Relaxed structures from a DFT study of the reaction O-H* + Ta(NtBu)(NEt2)3 → O-Ta(NtBu)(NEt2)2* + HNEt2 (first ligand exchange) on hydroxylated monoclinic HfO2(001), with 7.6 bridging OH per nm²

They can include metastable forms and reference structures, such as a clean host or a free molecule. Learned potentials proposed many of the starting structures, and made any amorphous part.

A slab (C16H55Hf32N4O72Ta), relaxed in r2SCAN+rVV10 with the first 36 atoms held:
180
Lattice="10.179 0 0 0 10.3684 0 0 0 32.5" pbc="T T F"
H 3.292 1.962 6
H 8.381 1.962 6.001
H 3.289 7.146 6
H 8.379 7.145 6
O 3.831 1.323 6.473
O 8.92 1.323 6.473
O 3.829 6.508 6.472
O 8.919 6.507 6.472
H 0.565 0.193 6.641
H 5.654 0.192 6.641
H 0.564 5.377 6.64
H 5.653 5.374 6.643
O 4.339 3.886 6.775
O 9.429 3.885 6.775
O 4.34 9.069 6.774
O 9.429 9.069 6.774
O 1.188 0.791 7.1
O 6.277 0.791 7.099
O 1.187 5.975 7.099
O 6.276 5.973 7.1
Hf 2.993 4.966 7.691
Hf 8.083 4.966 7.691
Hf 2.994 10.15 7.691
Hf 8.083 10.15 7.691
Hf 5.069 2.405 7.925
Hf 10.159 2.406 7.925
Hf 5.069 7.59 7.924
Hf 10.158 7.59 7.924
O 1.733 3.438 8.218
O 6.823 3.437 8.218
O 1.733 8.621 8.218
O 6.823 8.621 8.218
O 3.591 1.225 9.029
O 8.681 1.225 9.029
O 3.591 6.409 9.028
O 8.681 6.409 9.028
O 4.034 3.887 9.314
O 9.123 3.887 9.314
O 4.034 9.072 9.311
O 9.124 9.072 9.311
O 0.815 1.644 9.835
O 5.903 1.645 9.835
O 0.815 6.827 9.835
O 5.904 6.828 9.835
Hf 2.463 2.771 10.204
Hf 7.551 2.771 10.204
Hf 2.463 7.956 10.202
Hf 7.553 7.957 10.202
Hf 4.698 0.218 10.655
Hf 9.788 0.218 10.655
Hf 4.702 5.401 10.655
Hf 9.79 5.401 10.656
O 1.3 4.259 10.946
O 6.39 4.259 10.949
O 1.299 9.446 10.943
O 6.389 9.447 10.941
O 3.129 1.327 11.599
O 8.218 1.328 11.597
O 3.132 6.51 11.596
O 8.22 6.511 11.597
O 3.625 3.837 11.882
O 8.714 3.839 11.884
O 3.621 9.023 11.873
O 8.711 9.023 11.872
O 0.36 0.902 12.535
O 5.449 0.903 12.536
O 0.362 6.083 12.534
O 5.452 6.082 12.536
Hf 2.055 4.946 12.822
Hf 7.149 4.948 12.825
Hf 2.056 10.133 12.816
Hf 7.145 10.134 12.817
Hf 4.292 2.402 13.277
Hf 9.379 2.4 13.277
Hf 4.284 7.58 13.268
Hf 9.376 7.582 13.267
O 0.871 3.496 13.622
O 5.963 3.498 13.625
O 0.863 8.685 13.613
O 5.951 8.683 13.61
O 2.716 1.281 14.175
O 7.803 1.283 14.172
O 2.705 6.464 14.168
O 7.804 6.469 14.169
O 3.178 3.948 14.449
O 3.172 9.132 14.432
O 8.259 9.136 14.427
O 8.271 3.957 14.458
O 5.005 1.759 15.28
O 10.094 1.756 15.272
O 4.98 6.948 15.261
O 10.075 6.951 15.266
Hf 1.681 2.758 15.544
Hf 6.773 2.766 15.549
Hf 1.671 7.945 15.531
Hf 6.765 7.933 15.526
Hf 3.749 0.212 15.784
Hf 8.844 0.203 15.784
Hf 3.739 5.403 15.8
Hf 8.827 5.412 15.817
O 0.485 4.386 16.313
O 5.565 4.396 16.325
O 0.513 9.615 16.298
O 5.574 9.579 16.306
O 2.398 1.283 16.728
O 7.508 1.297 16.717
H 6.19 5.057 16.709
O 7.38 6.424 16.69
O 2.352 6.461 16.704
H 1.133 10.251 16.717
H 1.098 5.009 16.759
H 6.2 10.185 16.752
O 8.043 8.985 16.946
O 2.918 3.847 17.015
O 8.013 3.849 17.024
O 2.939 9.019 16.993
H 3.479 3.198 17.447
H 8.568 3.187 17.446
H 3.51 8.367 17.41
H 8.405 8.5 17.701
H 9.813 6.374 17.934
H 5.261 6.848 18.176
H 0.965 8.078 18.408
H 6.361 0.748 18.697
H 3.772 6.135 18.873
H 5.882 9.449 18.923
H 9.896 10.204 18.932
H 8.528 5.831 19.035
C 9.526 6.263 19.006
H 6.549 4.856 19.092
C 4.618 6.802 19.063
H 0.286 4.332 19.189
H 4.222 7.803 19.261
H 1.444 10.256 19.324
H 9.007 1.731 19.383
C 0.578 8.293 19.411
C 6.1 0.004 19.46
H 4.019 0.578 19.504
H 7.405 2.464 19.479
H 1.385 5.666 19.512
C 0.359 5.321 19.647
N 9.475 7.603 19.58
C 0.49 9.794 19.584
H 5.092 4.21 19.867
C 5.938 4.893 19.996
C 8.23 2.069 20.072
H 1.33 7.887 20.106
C 4.849 0.455 20.207
C 5.447 6.321 20.26
N 7.267 10.119 20.304
N 6.577 7.186 20.437
H 0.249 10.085 20.612
H 4.994 1.413 20.712
H 8.633 2.892 20.667
H 0.157 5.222 20.715
Ta 7.947 8.285 20.726
H 6.542 4.546 20.837
C 7.78 0.935 20.989
H 4.556 10.084 20.957
H 3.71 5.655 21.387
C 4.559 6.334 21.511
H 8.617 0.627 21.624
H 7.02 1.328 21.682
H 4.172 7.339 21.694
H 0.331 8.309 22.097
H 5.133 6.021 22.386
N 8.494 8.253 22.653
H 5.794 8.602 22.741
H 9.994 5.961 22.844
C 9.908 8.116 22.991
C 0.105 6.745 23.545
H 6.549 9.983 23.542
C 6.329 8.918 23.638
H 1.183 6.68 23.711
H 0.002 8.893 23.723
C 7.612 8.12 23.807
H 7.367 7.066 24.001
H 9.784 6.551 24.495
H 5.668 8.772 24.495
H 8.146 8.484 24.696

A slab (C16H55Hf32N4O72Ta), relaxed in r2SCAN+rVV10 with the first 36 atoms held:
180
Lattice="10.179 0 0 0 10.3684 0 0 0 32.5" pbc="T T F"
H 3.292 1.962 6
H 8.381 1.962 6.001
H 3.289 7.146 6
H 8.379 7.145 6
O 3.831 1.323 6.473
O 8.92 1.323 6.473
O 3.829 6.508 6.472
O 8.919 6.507 6.472
H 0.565 0.193 6.641
H 5.654 0.192 6.641
H 0.564 5.377 6.64
H 5.653 5.374 6.643
O 4.339 3.886 6.775
O 9.429 3.885 6.775
O 4.34 9.069 6.774
O 9.429 9.069 6.774
O 1.188 0.791 7.1
O 6.277 0.791 7.099
O 1.187 5.975 7.099
O 6.276 5.973 7.1
Hf 2.993 4.966 7.691
Hf 8.083 4.966 7.691
Hf 2.994 10.15 7.691
Hf 8.083 10.15 7.691
Hf 5.069 2.405 7.925
Hf 10.159 2.406 7.925
Hf 5.069 7.59 7.924
Hf 10.158 7.59 7.924
O 1.733 3.438 8.218
O 6.823 3.437 8.218
O 1.733 8.621 8.218
O 6.823 8.621 8.218
O 3.591 1.225 9.029
O 8.681 1.225 9.029
O 3.591 6.409 9.028
O 8.681 6.409 9.028
O 4.033 3.887 9.314
O 9.123 3.887 9.312
O 4.035 9.072 9.31
O 9.123 9.072 9.311
O 0.813 1.647 9.838
O 5.904 1.644 9.835
O 0.814 6.829 9.836
O 5.904 6.827 9.835
Hf 2.463 2.771 10.204
Hf 7.552 2.77 10.203
Hf 2.463 7.957 10.202
Hf 7.552 7.956 10.201
Hf 4.699 0.217 10.656
Hf 9.788 0.218 10.656
Hf 4.7 5.401 10.655
Hf 9.791 5.4 10.655
O 1.301 4.258 10.947
O 6.388 4.257 10.947
O 6.387 9.445 10.945
O 1.301 9.451 10.939
O 3.129 1.327 11.6
O 8.218 1.328 11.598
O 3.13 6.51 11.595
O 8.22 6.51 11.595
O 3.624 3.837 11.884
O 8.713 3.838 11.879
O 3.623 9.022 11.871
O 8.71 9.023 11.872
O 0.357 0.899 12.542
O 5.448 0.9 12.539
O 0.36 6.077 12.533
O 5.45 6.082 12.534
Hf 2.059 4.949 12.823
Hf 7.143 4.945 12.82
Hf 2.057 10.133 12.816
Hf 7.144 10.131 12.819
Hf 4.288 2.399 13.279
Hf 9.38 2.405 13.275
Hf 4.286 7.583 13.269
Hf 9.374 7.578 13.263
O 0.87 3.504 13.629
O 5.956 3.497 13.626
O 0.87 8.67 13.594
O 5.956 8.682 13.618
O 2.709 1.285 14.177
O 7.806 1.279 14.171
O 2.714 6.465 14.166
O 7.796 6.467 14.166
O 8.263 3.953 14.443
O 3.174 9.135 14.426
O 8.267 9.129 14.435
O 3.178 3.951 14.457
O 5.005 1.75 15.282
O 10.08 1.785 15.284
O 4.985 6.946 15.269
O 10.074 6.946 15.256
Hf 6.772 2.759 15.548
Hf 1.665 7.941 15.52
Hf 6.771 7.928 15.535
Hf 1.674 2.771 15.555
Hf 3.742 0.21 15.787
Hf 8.846 0.212 15.776
Hf 3.742 5.404 15.809
Hf 8.827 5.404 15.797
O 0.529 9.63 16.246
O 0.482 4.413 16.339
O 5.57 4.384 16.331
O 5.561 9.567 16.322
O 2.388 1.284 16.726
O 7.501 1.289 16.72
H 6.194 5.035 16.728
H 1.109 5.071 16.72
O 2.327 6.447 16.691
O 7.406 6.415 16.698
H 6.194 10.198 16.723
H 1.14 10.269 16.675
O 8.059 8.983 16.919
O 2.924 3.845 17.022
O 8.031 3.839 17.003
O 2.932 9.005 16.982
H 3.491 3.19 17.439
H 8.603 3.188 17.419
H 3.521 8.362 17.387
H 8.052 8.805 17.867
H 5.092 6.786 18.03
H 10.143 7.693 18.356
H 6.005 0.961 18.634
H 0 0.098 18.773
H 3.801 5.779 18.772
C 4.49 6.613 18.93
H 1.411 9.413 18.889
H 6.867 5.186 18.965
H 8.848 6.666 18.969
H 5.301 9.769 19.045
H 3.888 7.504 19.128
H 0.867 5.556 19.244
H 3.616 1.155 19.291
H 7.425 2.551 19.272
C 9.715 7.257 19.273
C 5.61 0.36 19.467
C 0.738 10.05 19.464
H 8.853 1.554 19.554
H 5.567 4.216 19.682
C 6.234 5.069 19.846
H 1.327 0.506 19.869
C 0.578 6.358 19.929
C 8.073 2.138 20.045
C 4.392 1.063 20.057
C 5.429 6.344 20.11
N 9.218 8.317 20.147
H 1.49 6.903 20.18
N 6.33 7.448 20.264
N 6.681 0.079 20.419
H 4.627 2.069 20.414
H 8.541 2.975 20.569
C 0.041 9.293 20.583
H 6.871 4.85 20.706
H 0.178 5.911 20.843
H 3.977 0.494 20.893
Ta 7.432 8.673 20.945
C 7.292 1.265 21.02
H 0.797 8.805 21.215
H 9.72 10.016 21.247
H 3.904 5.316 21.278
C 4.587 6.164 21.38
H 6.523 1.873 21.519
H 3.996 7.062 21.575
H 7.957 0.933 21.828
H 5.241 5.988 22.238
H 4.937 9.038 22.47
H 8.397 5.864 22.755
H 9.635 8.033 22.868
N 7.6 8.506 22.951
H 5.664 0.09 23.227
C 5.345 9.43 23.406
C 8.776 7.85 23.52
C 8.626 6.342 23.711
C 6.497 8.575 23.901
H 9.551 5.91 24.099
H 6.116 7.571 24.138
H 4.538 9.44 24.141
H 7.826 6.099 24.411
H 9.014 8.321 24.486
H 6.876 8.991 24.847

A slab (C16H55Hf32N4O72Ta), relaxed in r2SCAN+rVV10 with the first 36 atoms held:
180
Lattice="10.179 0 0 0 10.3684 0 0 0 32.5" pbc="T T F"
H 3.292 1.962 6
H 8.381 1.962 6.001
H 3.289 7.146 6
H 8.379 7.145 6
O 3.831 1.323 6.473
O 8.92 1.323 6.473
O 3.829 6.508 6.472
O 8.919 6.507 6.472
H 0.565 0.193 6.641
H 5.654 0.192 6.641
H 0.564 5.377 6.64
H 5.653 5.374 6.643
O 4.339 3.886 6.775
O 9.429 3.885 6.775
O 4.34 9.069 6.774
O 9.429 9.069 6.774
O 1.188 0.791 7.1
O 6.277 0.791 7.099
O 1.187 5.975 7.099
O 6.276 5.973 7.1
Hf 2.993 4.966 7.691
Hf 8.083 4.966 7.691
Hf 2.994 10.15 7.691
Hf 8.083 10.15 7.691
Hf 5.069 2.405 7.925
Hf 10.159 2.406 7.925
Hf 5.069 7.59 7.924
Hf 10.158 7.59 7.924
O 1.733 3.438 8.218
O 6.823 3.437 8.218
O 1.733 8.621 8.218
O 6.823 8.621 8.218
O 3.591 1.225 9.029
O 8.681 1.225 9.029
O 3.591 6.409 9.028
O 8.681 6.409 9.028
O 4.034 3.887 9.313
O 9.122 3.887 9.314
O 4.035 9.072 9.31
O 9.124 9.073 9.31
O 0.812 1.648 9.837
O 5.903 1.645 9.836
O 0.813 6.83 9.837
O 5.904 6.828 9.836
Hf 2.463 2.771 10.203
Hf 7.551 2.771 10.205
Hf 2.463 7.957 10.201
Hf 7.552 7.957 10.201
Hf 4.698 0.217 10.655
Hf 9.788 0.218 10.655
Hf 4.702 5.401 10.656
Hf 9.79 5.4 10.655
O 1.3 4.258 10.946
O 6.386 9.445 10.944
O 1.302 9.453 10.937
O 6.389 4.257 10.951
O 3.128 1.328 11.599
O 8.218 1.328 11.599
O 3.131 6.51 11.595
O 8.219 6.51 11.596
O 3.626 3.837 11.882
O 8.713 3.839 11.886
O 3.622 9.023 11.87
O 8.711 9.023 11.868
O 0.355 0.898 12.542
O 5.448 0.903 12.537
O 0.358 6.075 12.534
O 5.452 6.083 12.535
Hf 2.056 4.946 12.82
Hf 7.147 4.948 12.826
Hf 2.056 10.133 12.815
Hf 7.146 10.135 12.816
Hf 4.291 2.401 13.278
Hf 9.378 2.402 13.28
Hf 4.286 7.583 13.267
Hf 9.374 7.579 13.262
O 0.87 3.498 13.625
O 5.959 3.502 13.631
O 0.874 8.666 13.589
O 5.95 8.689 13.616
O 2.714 1.282 14.175
O 7.801 1.283 14.176
O 2.709 6.464 14.165
O 7.801 6.47 14.169
O 3.176 3.949 14.449
O 3.175 9.134 14.427
O 8.262 9.137 14.421
O 8.268 3.957 14.461
O 5.004 1.757 15.284
O 10.084 1.772 15.28
O 10.075 6.948 15.259
O 4.979 6.953 15.264
Hf 1.676 2.765 15.547
Hf 1.673 7.938 15.516
Hf 6.767 7.938 15.529
Hf 6.771 2.768 15.556
Hf 3.747 0.21 15.785
Hf 8.842 0.205 15.78
Hf 3.741 5.403 15.798
Hf 8.825 5.413 15.817
O 0.529 9.626 16.227
O 0.482 4.392 16.329
O 5.563 4.396 16.333
O 5.571 9.583 16.327
O 2.394 1.284 16.725
O 7.505 1.298 16.726
H 6.19 5.061 16.707
O 7.371 6.418 16.684
O 2.348 6.456 16.7
H 6.205 10.205 16.742
H 1.138 10.267 16.655
H 1.1 5.023 16.758
O 8.062 8.976 16.932
O 2.922 3.848 17.016
O 8.013 3.852 17.031
O 2.927 9.016 16.985
H 3.49 3.196 17.435
H 8.577 3.187 17.436
H 3.491 8.368 17.416
H 8.369 8.552 17.756
H 9.831 6.475 17.945
H 5.483 6.944 18.19
H 0.878 8.201 18.379
H 9.653 10.338 18.637
H 3.872 6.355 18.714
H 6.53 0.737 18.798
H 1.223 0.108 18.939
H 8.47 5.967 18.968
C 9.46 6.42 18.993
C 4.747 6.948 18.999
H 6.075 9.432 18.976
H 6.494 4.851 19.209
H 4.416 7.976 19.174
H 4.097 0.462 19.346
H 0.264 4.53 19.335
C 0.424 8.52 19.324
C 0.291 10.032 19.296
N 9.334 7.792 19.483
C 6.2 10.362 19.534
H 8.902 1.868 19.728
H 1.267 5.919 19.74
H 7.264 2.517 19.769
H 4.906 4.321 19.793
C 0.246 5.533 19.77
C 5.785 4.927 20.037
C 4.859 0.406 20.13
H 1.152 8.239 20.101
H 0.074 0.094 20.277
C 5.386 6.386 20.275
C 8.082 2.149 20.39
N 7.264 10.146 20.517
H 4.909 1.386 20.61
N 6.554 7.156 20.613
H 10.106 5.453 20.813
H 6.254 4.516 20.933
Ta 7.907 8.286 20.861
H 4.529 10.044 20.874
H 8.415 2.978 21.018
H 3.437 5.936 21.113
C 7.65 0.972 21.262
C 4.349 6.463 21.404
H 4.098 7.505 21.613
H 8.468 0.705 21.939
H 6.825 1.299 21.912
H 10.031 9.409 21.907
H 1.019 7.188 22.248
H 4.731 6.01 22.319
N 8.638 8.064 22.695
C 9.887 8.813 22.819
H 6.898 5.949 23.048
C 0.958 7.96 23.017
H 1.851 8.583 22.951
H 9.801 9.546 23.636
H 6.173 7.412 23.702
C 6.955 6.669 23.864
C 8.32 7.318 23.902
H 0.965 7.474 23.993
H 9.079 6.545 24.079
H 6.759 6.153 24.806
H 8.38 8.008 24.759

A slab (C16H55Hf32N4O72Ta), relaxed in r2SCAN+rVV10 with the first 36 atoms held:
180
Lattice="10.179 0 0 0 10.3684 0 0 0 32.5" pbc="T T F"
H 3.292 1.962 6
H 8.381 1.962 6.001
H 3.289 7.146 6
H 8.379 7.145 6
O 3.831 1.323 6.473
O 8.92 1.324 6.473
O 3.829 6.508 6.472
O 8.919 6.507 6.472
H 0.565 0.193 6.641
H 5.654 0.192 6.641
H 0.564 5.377 6.64
H 5.653 5.374 6.643
O 4.339 3.886 6.775
O 9.429 3.885 6.775
O 4.34 9.07 6.774
O 9.429 9.07 6.774
O 1.188 0.791 7.1
O 6.277 0.791 7.099
O 1.187 5.975 7.099
O 6.276 5.973 7.1
Hf 2.993 4.966 7.691
Hf 8.083 4.966 7.691
Hf 2.994 10.15 7.691
Hf 8.083 10.15 7.691
Hf 5.069 2.406 7.925
Hf 10.158 2.406 7.924
Hf 5.069 7.59 7.924
Hf 10.158 7.59 7.924
O 1.733 3.438 8.218
O 6.823 3.437 8.218
O 1.733 8.621 8.218
O 6.823 8.621 8.218
O 3.591 1.225 9.029
O 8.681 1.225 9.029
O 3.592 6.409 9.028
O 8.681 6.409 9.028
O 4.034 3.888 9.313
O 9.123 3.887 9.314
O 4.034 9.072 9.311
O 9.125 9.072 9.308
O 0.814 1.645 9.836
O 5.902 1.646 9.837
O 0.814 6.828 9.836
O 5.904 6.828 9.837
Hf 2.463 2.771 10.203
Hf 7.552 2.771 10.204
Hf 2.463 7.956 10.202
Hf 7.553 7.956 10.2
Hf 4.698 0.217 10.656
Hf 9.789 0.217 10.654
Hf 4.701 5.401 10.657
Hf 9.79 5.4 10.655
O 1.299 4.257 10.948
O 6.389 4.259 10.95
O 1.301 9.448 10.942
O 6.388 9.446 10.941
O 3.128 1.328 11.6
O 8.219 1.327 11.597
O 3.13 6.51 11.597
O 8.219 6.509 11.594
O 3.625 3.837 11.881
O 8.712 3.838 11.883
O 3.622 9.023 11.874
O 8.713 9.021 11.864
O 0.358 0.9 12.541
O 5.447 0.901 12.538
O 0.361 6.08 12.531
O 5.45 6.081 12.539
Hf 2.056 4.946 12.821
Hf 7.147 4.949 12.824
Hf 2.057 10.133 12.819
Hf 7.146 10.134 12.813
Hf 4.289 2.401 13.277
Hf 9.376 2.401 13.279
Hf 4.285 7.583 13.272
Hf 9.379 7.582 13.261
O 0.864 3.504 13.629
O 5.961 3.498 13.627
O 0.872 8.675 13.605
O 5.954 8.684 13.612
O 2.714 1.283 14.176
O 7.799 1.284 14.171
O 2.705 6.463 14.171
O 7.809 6.472 14.165
O 3.173 3.947 14.445
O 3.175 9.135 14.436
O 8.266 9.138 14.409
O 8.267 3.959 14.456
O 5 1.761 15.287
O 10.078 1.772 15.281
O 10.082 6.946 15.265
O 4.979 6.954 15.268
Hf 1.671 2.764 15.547
Hf 1.675 7.941 15.531
Hf 6.772 7.936 15.526
Hf 6.771 2.763 15.551
Hf 3.742 0.217 15.794
Hf 8.842 0.194 15.778
Hf 3.746 5.398 15.796
Hf 8.827 5.412 15.811
O 0.483 4.396 16.342
O 5.572 4.399 16.326
O 0.527 9.623 16.267
O 5.572 9.582 16.316
O 2.372 1.279 16.722
O 7.484 1.275 16.715
H 6.203 5.077 16.68
O 7.359 6.399 16.675
O 2.383 6.47 16.719
H 6.208 10.236 16.679
H 1.137 10.275 16.681
H 1.102 5.016 16.783
O 8.065 8.962 16.91
O 2.925 3.841 17.01
O 8.031 3.835 17.02
O 2.937 9.018 16.997
H 3.538 8.354 17.348
H 3.477 3.188 17.446
H 8.625 3.176 17.391
H 8.393 8.566 17.767
H 9.972 6.669 17.949
H 5.006 1.28 18.322
H 5.093 6.389 18.444
H 0.773 8.608 18.579
H 9.383 0.246 18.671
H 6.887 10.08 18.717
H 8.506 6.063 18.753
H 5.435 8.072 18.771
C 9.438 6.607 18.92
H 6.653 4.253 19.144
H 4.42 10.158 19.1
C 5.041 0.677 19.238
H 3.029 7.567 19.216
C 5.156 7.126 19.261
N 9.095 7.981 19.319
H 4.901 4.349 19.362
C 0.128 8.806 19.445
C 6.494 0.322 19.541
H 0.761 0.496 19.48
H 7.102 1.236 19.512
H 0.337 4.829 19.482
C 10.01 10.293 19.511
C 5.857 4.295 19.891
C 0.142 5.827 19.886
C 3.797 7.278 19.935
H 4.591 1.283 20.025
H 1.105 6.311 20.042
N 6.229 6.753 20.175
H 0.708 8.522 20.335
H 9.473 0.192 20.425
H 3.479 6.334 20.382
H 5.863 3.36 20.457
H 3.849 8.033 20.722
Ta 7.53 8.168 20.658
C 6.05 5.466 20.847
N 6.711 9.973 20.797
H 9.824 5.72 20.853
H 7.814 2.051 21.483
H 6.942 5.296 21.453
H 5.204 5.51 21.547
H 5.542 0.959 21.9
C 6.482 0.402 22
C 7.617 1.371 22.315
N 8.123 7.799 22.29
H 8.534 0.818 22.529
H 0.543 7.219 22.655
H 6.351 10.084 22.838
H 9.019 5.391 23.098
H 7.371 1.979 23.189
H 0.217 8.877 23.184
C 0.079 7.823 23.437
C 8.761 7.501 23.54
H 7.508 5.778 23.936
C 8.571 6.017 23.873
H 0.588 7.622 24.382
H 8.255 9.417 24.419
C 8.125 8.357 24.643
H 7.056 8.147 24.712
H 9.041 5.771 24.828
H 8.585 8.147 25.611

A slab (C12H44Hf32N3O72Ta), relaxed in r2SCAN+rVV10 with the first 36 atoms held:
164
Lattice="10.179 0 0 0 10.3684 0 0 0 32.5" pbc="T T F"
H 3.292 1.962 6
H 8.381 1.962 6.001
H 3.289 7.146 6
H 8.379 7.145 6
O 3.831 1.323 6.473
O 8.92 1.323 6.473
O 3.829 6.508 6.472
O 8.919 6.507 6.472
H 0.565 0.193 6.641
H 5.654 0.192 6.641
H 0.564 5.377 6.64
H 5.653 5.374 6.643
O 4.339 3.886 6.775
O 9.429 3.885 6.775
O 4.34 9.069 6.774
O 9.429 9.069 6.774
O 1.188 0.791 7.1
O 6.277 0.791 7.099
O 1.187 5.975 7.099
O 6.276 5.973 7.1
Hf 2.993 4.966 7.691
Hf 8.083 4.966 7.691
Hf 2.994 10.15 7.691
Hf 8.083 10.15 7.691
Hf 5.069 2.405 7.925
Hf 10.159 2.406 7.925
Hf 5.069 7.59 7.924
Hf 10.158 7.59 7.924
O 1.733 3.438 8.218
O 6.823 3.437 8.218
O 1.733 8.621 8.218
O 6.823 8.621 8.218
O 3.591 1.225 9.029
O 8.681 1.225 9.029
O 3.591 6.409 9.028
O 8.681 6.409 9.028
O 4.039 3.888 9.309
O 9.12 3.888 9.319
O 4.034 9.071 9.306
O 9.125 9.071 9.306
O 0.814 1.647 9.837
O 5.9 1.651 9.836
O 0.809 6.83 9.841
O 5.906 6.831 9.841
Hf 2.465 2.772 10.198
Hf 7.545 2.779 10.209
Hf 2.464 7.952 10.195
Hf 7.558 7.956 10.203
Hf 4.695 0.217 10.648
Hf 9.787 0.218 10.651
Hf 4.717 5.395 10.66
Hf 9.785 5.4 10.661
O 1.301 4.267 10.931
O 1.298 9.447 10.932
O 6.392 9.453 10.925
O 6.403 4.268 10.963
O 3.126 1.325 11.593
O 8.214 1.331 11.596
O 3.137 6.507 11.593
O 8.211 6.507 11.623
O 3.629 3.834 11.863
O 8.715 3.844 11.901
O 3.615 9.021 11.859
O 8.711 9.009 11.86
O 0.342 0.887 12.539
O 5.452 0.902 12.521
O 0.355 6.069 12.542
O 5.452 6.073 12.554
Hf 2.053 4.936 12.806
Hf 2.039 10.124 12.805
Hf 7.158 10.148 12.788
Hf 7.171 4.96 12.872
Hf 4.268 7.575 13.247
Hf 4.295 2.398 13.257
Hf 9.374 2.41 13.288
Hf 9.363 7.559 13.287
O 0.895 3.454 13.584
O 5.984 3.482 13.609
O 0.852 8.669 13.606
O 5.936 8.703 13.583
O 2.717 1.27 14.154
O 7.798 1.284 14.174
O 2.694 6.459 14.151
O 7.779 6.48 14.246
O 3.185 3.942 14.412
O 3.16 9.123 14.416
O 8.258 9.155 14.391
O 8.307 3.977 14.51
O 4.969 6.969 15.248
O 10.089 1.738 15.275
O 4.989 1.759 15.257
O 10.061 6.955 15.277
Hf 1.693 2.722 15.5
Hf 6.778 2.748 15.511
Hf 1.663 7.937 15.529
Hf 6.733 7.996 15.454
Hf 3.747 0.2 15.763
Hf 8.835 0.182 15.79
Hf 3.731 5.403 15.76
Hf 8.883 5.424 16.018
O 0.532 4.362 16.22
O 5.546 4.393 16.266
O 0.512 9.599 16.304
O 5.58 9.619 16.303
H 6.222 10.29 16.645
O 7.448 1.237 16.713
O 2.389 1.254 16.71
H 1.094 4.974 16.737
O 2.377 6.463 16.687
H 1.136 10.251 16.695
H 6.143 4.989 16.752
O 7.331 6.55 16.797
O 8.056 8.914 16.898
O 2.933 3.812 16.963
O 7.892 3.809 17.011
O 2.96 9.004 16.976
H 3.543 8.336 17.345
H 3.519 3.157 17.352
H 8.335 3.19 17.593
H 4.812 6.687 17.95
N 9.457 6.053 18.218
H 10.143 3.324 18.382
Ta 8.365 7.615 18.36
H 9.425 0.575 18.635
H 1.856 4.98 18.609
H 4.27 5.239 18.845
H 1.257 8.225 18.808
C 4.718 6.23 18.942
H 6.702 5.423 19.029
H 1.188 9.944 19.062
H 5.844 10.011 19.067
H 7.893 10.218 19.063
C 9.735 3.766 19.294
N 9.542 8.947 19.291
H 8.666 3.558 19.38
C 10.012 5.274 19.368
H 4.445 9.015 19.436
C 8.94 10.274 19.373
C 1.353 5.437 19.457
H 1.639 6.484 19.489
H 4.026 6.844 19.521
C 0.819 8.986 19.454
C 6.1 6.157 19.575
N 6.805 7.437 19.577
C 5.337 9.469 19.868
H 0.047 3.279 20.139
H 1.717 4.949 20.367
C 6.262 8.43 20.501
H 6.014 5.787 20.608
H 5.016 10.196 20.62
C 9.014 0.581 20.74
H 8.334 5.48 20.748
C 9.39 5.746 20.695
H 8.368 1.46 20.754
H 9.478 6.826 20.823
C 1.343 8.795 20.876
H 2.436 8.847 20.862
H 10.028 0.911 20.967
H 7.094 8.947 20.988
H 1.064 7.822 21.28
H 5.724 7.901 21.299
H 9.9 5.266 21.536
H 8.694 10.268 21.531
H 0.981 9.56 21.561
